Calculated properties

Crystal & Space group & System & Method & Remark & Result \\
\hline
m-hafnia & - & Ba$_\text{Hf}$ defect & PBE0 & - & metastable transition level above valence band (-1/-2) 1.89 eV \\
monoclinic ZrO2 & P21/c & Cl on O's site next to Nb on Zr's site & HSE06 & - & metastable transition level above valence band (+4/+3) 0.67 eV; metastable transition level below conduction band (+4/+3) 4.54 eV; metastable transition level above valence band (+3/+2) 0.16 eV; metastable transition level below conduction band (+3/+2) 5.05 eV \\
α-quartz SiO2 & P3221 & As on Si's site next to B on Si's site & r²SCAN & - & metastable transition level above valence band (0/-1) 4.47 eV \\
monoclinic gallium(III) oxide & - & (O$_\text{i}$–S$_\text{O}$) defect complex & HSE06 & S_O–O_i(+2) has rearranged away from the named sites & metastable transition level above valence band (+2/+1) 2.50 eV; metastable transition level below conduction band (+2/+1) 1.69 eV \\